{"formula": "tetragonal Ba5Sb2OTe", "sg": "P4/mmm, tetragonal", "xc": "DFT-PBEsol", "electron effective mass m* [m_e]": 0.18}
{"formula": "orthorhombic Sn2AgNiPd4", "sg": "Pmmm, orthorhombic", "xc": "SevenNet-0 (machine-learned potential)", "Hill-averaged shear modulus G_H [GPa]": 30.46, "aggregate Young's modulus Y (VRH) [GPa]": 85.02, "Poisson's ratio (Hill)": 0.395, "aggregate compressional wave velocity V_P [km s⁻¹]": 4.094, "v_t (polycrystal) [km s⁻¹]": 1.703, "Debye temperature derived from elastic moduli [K]": 225.8}